Simulation summary

DFT-PBE predicts that PtCo3SiS2 (R-3m) (at 10 GPa) has a density of electronic states g(E) within roughly 0.2 eV on either side of the Fermi level of 0.800 states/eV per atom, a near-EF spin polarization of 14.64 % and a maximum local spin moment of 0.600 μB.
DFT-r2SCAN gives cubic BaZn (Pm-3m) a density of electronic states g(E) within roughly 0.2 eV on either side of the Fermi level of 0.732 states/eV per atom and an average band velocity magnitude at EF of 6.413 10⁵ m/s.
DFT-PBEsol predicts that BaCoNiAs2 (I-4m2) has a density of electronic states g(E) within roughly 0.2 eV on either side of the Fermi level of 0.965 states/eV per atom and a near-EF spin polarization of -15.94 %.
DFT-PBEsol gives a sheet of Fe2SbPSe6 (on the lattice of Mn2SbPSe6) a density of electronic states g(E) within roughly 0.2 eV on either side of the Fermi level of 0.816 states/eV per atom, a near-EF spin polarization of -79.10 % and a maximum local spin moment of 0.830 μB.
DFT-PBE gives monoclinic Ti4MoN5 (C2/m) (-1% equibiaxial strain in (001)) a density of electronic states g(E) within roughly 0.2 eV on either side of the Fermi level of 0.373 states/eV per atom.
DFT (LDA) predicts that HfTaPd2Si4 (Pm) (+1% biaxial strain in the (100) plane) has a density of electronic states g(E) within roughly 0.2 eV on either side of the Fermi level of 0.307 states/eV per atom.
WC gives orthorhombic ordered Sn0.5Ge0.5 (Fmmm) a density of electronic states g(E) within roughly 0.2 eV on either side of the Fermi level of 0.405 states/eV per atom and an average band velocity magnitude at EF of 8.799 10⁵ m/s.
DFT-PBE gives γ′-Fe4C a density of electronic states g(E) within roughly 0.2 eV on either side of the Fermi level of 1.039 states/eV per atom, a near-EF spin polarization of -75.59 %, a G_Hill of 45.87 GPa, a Young's modulus (Voigt–Reuss–Hill average) of 128.7 GPa, an elastic stiffness c11 of 348.6 GPa and an elastic stiffness c12 of 157.1 GPa.
DFT (LDA) gives NbMoS4 (R3m) (+0.8% uniaxial strain along [1-100]) a density of electronic states g(E) within roughly 0.2 eV on either side of the Fermi level of 0.411 states/eV per atom, an E_strained − E_unstrained of 0.698 meV per atom and a uniaxial stress (+ tensile, − compressive) of 1.564 GPa.
DFT-PBE predicts that Ge5Si3C2 (Cm) has a density of electronic states g(E) within roughly 0.2 eV on either side of the Fermi level of 0.065 states/eV per atom.
DFT-PBEsol predicts that tetragonal YSc2InAs4 (I4/mmm) has a density of electronic states g(E) within roughly 0.2 eV on either side of the Fermi level of 0.187 states/eV per atom, a G_Hill of 41.54 GPa, a Young's modulus (Voigt–Reuss–Hill average) of 106.7 GPa, an elastic stiffness c11 of 179.9 GPa, an elastic stiffness c12 of 35.61 GPa and an elastic stiffness c13 of 39.18 GPa.
DFT-PBE gives Ba2RuSnO6 (P4/mmm) (+1% uniaxial strain along [100]) a density of electronic states g(E) within roughly 0.2 eV on either side of the Fermi level of 0.315 states/eV per atom, a near-EF spin polarization of -59.01 %, a maximum local spin moment of 1.496 μB, an E_strained − E_unstrained of 0.900 meV per atom and a uniaxial stress (+ tensile, − compressive) of 2.120 GPa.
DFT-r2SCAN predicts that tetragonal Zr2N (P4_2/mnm) (+1.2% axial strain in the [001] direction) has a density of electronic states g(E) within roughly 0.2 eV on either side of the Fermi level of 0.452 states/eV per atom, an E_strained − E_unstrained of 2.255 meV per atom and a uniaxial stress (+ tensile, − compressive) of 3.878 GPa.
r²SCAN+rVV10 predicts that anti-CdI2-type Ti2O (P-3m1) (+1.5% biaxial strain in the (0001) plane) has a density of electronic states g(E) within roughly 0.2 eV on either side of the Fermi level of 0.337 states/eV per atom.
DFT-PBEsol gives cubic Co2FeAl (Fm-3m) (remark: doubtful) a density of electronic states g(E) within roughly 0.2 eV on either side of the Fermi level of 0.285 states/eV per atom and a near-EF spin polarization of 50.77 %.
DFT-PBE gives ZrMoN2 (P-6m2) a density of electronic states g(E) within roughly 0.2 eV on either side of the Fermi level of 0.415 states/eV per atom and an average band velocity magnitude at EF of 4.403 10⁵ m/s.
DFT-PBE gives rhombohedral Hg2NI (R3m) (at a pressure of 2 GPa) a density of electronic states g(E) within roughly 0.2 eV on either side of the Fermi level of 0.086 states/eV per atom.
PBE+D3(BJ) gives hexagonal NbWS4 (P-6m2) (+1% axial strain in the [11-20] direction) a density of electronic states g(E) within roughly 0.2 eV on either side of the Fermi level of 0.426 states/eV per atom, an E_strained − E_unstrained of 1.116 meV per atom and a uniaxial stress (+ tensile, − compressive) of 1.968 GPa.
PBE+SOC gives TaW3 (Ama2) a density of electronic states g(E) within roughly 0.2 eV on either side of the Fermi level of 0.641 states/eV per atom.
DFT (LDA) gives hexagonal CaCu5 (P6/mmm) (+0.5% equibiaxial strain in (0001)) a density of electronic states g(E) within roughly 0.2 eV on either side of the Fermi level of 0.417 states/eV per atom.
DFT (LDA) gives CoAg (P3m1) (spins ferromagnetic) a density of electronic states g(E) within roughly 0.2 eV on either side of the Fermi level of 0.617 states/eV per atom, an average band velocity magnitude at EF of 4.506 10⁵ m/s, a near-EF spin polarization of -48.30 % and a maximum local spin moment of 1.667 μB.
DFT-PBEsol predicts that trigonal Li2InGa2As (P3m1) has a density of electronic states g(E) within roughly 0.2 eV on either side of the Fermi level of 0.260 states/eV per atom.
WC gives B2 PdCu (Pm-3m) (remark: doubtful) a density of electronic states g(E) within roughly 0.2 eV on either side of the Fermi level of 0.707 states/eV per atom.
optB88-vdW predicts that NaCl-type silver fluoride (-1.2% axial strain in the [001] direction) (remark: doubtful) has a density of electronic states g(E) within roughly 0.2 eV on either side of the Fermi level of 0.138 states/eV per atom.
DFT (LDA) predicts that tetragonal Hg4CI4 (I4/mmm) has a density of electronic states g(E) within roughly 0.2 eV on either side of the Fermi level of 0.414 states/eV per atom.
DFT-PBE gives monoclinic CuCo2AlO4 (C2/m) (-1.5% equibiaxial strain in (001)) a density of electronic states g(E) within roughly 0.2 eV on either side of the Fermi level of 0.340 states/eV per atom, an E_strained − E_unstrained of 4.836 meV per atom and a mean in-plane stress (negative in compression) of -5.090 GPa.
DFT (LDA) gives hexagonal rhenium diboride (at a pressure of 8 GPa) a density of electronic states g(E) within roughly 0.2 eV on either side of the Fermi level of 0.206 states/eV per atom.
DFT-PBEsol gives monoclinic KYAg8 (C2/m) (-1.5% equibiaxial strain in (001)) a density of electronic states g(E) within roughly 0.2 eV on either side of the Fermi level of 0.346 states/eV per atom.
DFT (LDA) gives a nanosheet of zirconium ditelluride (uniaxial strain εxx = +0.5%, x ∥ shortest lattice vector) a density of electronic states g(E) within roughly 0.2 eV on either side of the Fermi level of 0.309 states/eV per atom, an E_strained − E_unstrained of 0.233 meV per atom and a uniaxial stress as force per unit width (positive for tension) of 0.228 N/m.
DFT-PBEsol predicts that Ag2AuAsCl6 (Fm-3m) has a density of electronic states g(E) within roughly 0.2 eV on either side of the Fermi level of 0.158 states/eV per atom.
DFT-r2SCAN gives cubic Ti2CrPt (Fm-3m) (constrained to the Ti2MoPt lattice) (remark: doubtful) a density of electronic states g(E) within roughly 0.2 eV on either side of the Fermi level of 0.246 states/eV per atom.
revPBE+D3(BJ) gives orthorhombic Ag3Cu3Sn2 (Pmm2) (+1.5% (001) biaxial strain, out-of-plane dimension fixed) a density of electronic states g(E) within roughly 0.2 eV on either side of the Fermi level of 0.263 states/eV per atom.